DFT results

- amorphous HfO2 with 6.7 F per nm², surface Hf atom (bonded to 3 F and 3 O, and to Cl of the adsorbate; 2.6 Å below the adsorbate-free surface's top heavy atom) beside intact adsorbed TiCl4, coverage 0.84 per nm²: PBEsol ΔSCF on r2SCAN+rVV10 geometries (remark: its lab check passed, but had no case like this; one small patch, and a learned potential made the glass; the surface is metastable, as it has a lower form; a bond of the surface opens; less sure for a transition metal in a compound) core-level Hf 4f7/2 binding-energy shift (relative to the substrate's own line) 0.32 eV